First-principles data

According to LDA (VWN), Y2Ru2GeSi (P4mm) (at 4 GPa) has a density of states N(E) averaged over approximately E_F ± 0.2 eV of 0.712 states/eV per atom.